Calculated properties

crystal; symmetry; theory; formation energy [eV/atom]
In2CS; R3m; MACE-MPA-0 (machine-learned potential); 0.29